Crystal  Symmetry  Functional  Remark  Energy of mixing from Hf3S3Se2Te and Re3S3Se2Te in the Cm structure [meV/atom]
HfRe2S3Se2Te  Cm  rev-vdW-DF2  doubtful: the cell and its end members may not have kept one structure  -106.7